DFT results

titanium(I) fluoride (TiF) (space group R-3m, No. 166), isolated sheet, thickness of 4 layers; HSE06+D3(BJ); calculated band gap: 0.0 eV
TiV2MoN4 (space group P3m1, No. 156), point defect Ta_Mo, site fraction 1/4; PBEsol+DMFT; largest lasting moment of a d shell in the paramagnet: 0.369 μB; largest instantaneous moment of a d shell: 1.800 μB
WSi2C3, (010) film, about 14 Å thick (on the ordered crystal's own axes), with Sn for the outermost C; PBEsol; work function: 4.1 eV
La8SbP3Te4 (space group R-3m, No. 166), neutral point defect V_Te (site 1 of 2), 32-atom cell, μ_i = μ_i(pure element); MACE-MPA-0 (machine-learned potential); defect formation energy: 3.9 eV